{"compound": "Ag5In6", "space_group": "No. 12", "method": "r²SCAN", "maximum ρλ over the transport axes [×10⁻¹⁶ Ω m²]": 14.9}
{"compound": "IrPt2Sn4", "space_group": "No. 166", "method": "r²SCAN", "maximum ρλ over the transport axes [×10⁻¹⁶ Ω m²]": 29.5}
{"compound": "BaNi5Si2", "space_group": "No. 71", "method": "r²SCAN", "maximum ρλ over the transport axes [×10⁻¹⁶ Ω m²]": 18.5}
{"compound": "ScHfZr14", "space_group": "Amm2", "method": "r²SCAN", "maximum ρλ over the transport axes [×10⁻¹⁶ Ω m²]": 29.3}